Calculated properties

DFT (r2SCAN) gives intermetallic LaRuZn in P-62m, #189 a first-neighbor distance r(Ru–Zn) of 2.66 Å and a first-neighbor distance r(La–Ru) of 2.93 Å.
r²SCAN+rVV10 gives yttrium platinum telluride (Y4PtTe3) in Cmmm, #65 a mean Bader effective charge QB of Y of 1.73 e, a mean Bader effective charge QB of Pt of -2.55 e and a mean Bader effective charge QB of Te of -1.45 e.